First-principles data

compound  symmetry  case  functional  remark  work function [eV]  experiment
HfPdBi  I4mm, no. 107  (110) surface plane, 7.2 Å thick  DFT-PBE  -  3.9  -
Ti2SSe3  -  two-dimensional structure  DFT-PBE  -  5.5  -
GeSb2Se2Te2  R3m, no. 160  two-dimensional structure, 2-layer slab  rev-vdW-DF2  doubtful  5.3  -
eta-AuSn4  Ccce, no. 68  (001) surface plane, 10.0 Å thick  DFT (LDA)  -  4.5  -
bcc indium  -  (110) surface plane, 15.8 Å thick  DFT-PBEsol  -  4.0  In (I4/mmm): work function = 4.2 eV
Ni (nickel)  -  (111) surface plane, 8.0 Å thick  DFT-PBE  -  5.1  work function = 5.22 eV (fcc, single crystal, (111) face, thermionic emission)
CoNiAl2  P21, no. 4  (001) surface plane, 9.1 Å thick  DFT-PBEsol  -  4.5  -
MnCoPtNi  Pmm2, no. 25  (110) surface plane, 6.4 Å thick  DFT-PBE  -  4.8  -